rhombohedral GeHfO₃ (space group R3m)
functional: GGA-PBEsol
mean electron effective mass: 0.62 electron masses

tetragonal PbGe₇ (space group P4̄m2)
functional: GGA-PBEsol
formation energy: 0.10 eV per atom

MoCr4In (space group F-43m), on the lattice of MoCr4Al
functional: r²SCAN
bulk modulus: 290 GPa

orthorhombic PdCo₅Ge₃ (space group Amm2)
functional: SCAN+rVV10
net magnetic moment: 0.60 μB per atom

monoclinic Mg₂Sr₃P₄ (space group C2/m), +2% biaxial strain parallel to (100), zero out-of-plane strain
functional: r²SCAN
mean distance to the nearest neighbour: 2.689 Å
shortest distance from Sr to its first shell of neighbours: 3.073 Å
longest distance from Sr to its first shell of neighbours: 3.691 Å

MgZn3SSe3 (space group P3m1)
functional: HSE
calculated smallest direct gap: 2.769 eV

orthorhombic AlPdLu (space group Pnma), +3% uniaxial deformation along [001]
functional: r²SCAN
density of states within about 0.4 eV of the Fermi level: 0.434 states/eV per atom
energy relative to the unstrained cell: 3.988 meV/atom
uniaxial stress, positive in tension: 2.347 GPa

cubic magnesium scandium sulfide (space group Fd3̄m), +1.5% uniaxial deformation along [001]
functional: GGA-PBEsol
energy relative to the unstrained cell: 0.611 meV/atom
uniaxial stress, positive in tension: 0.673 GPa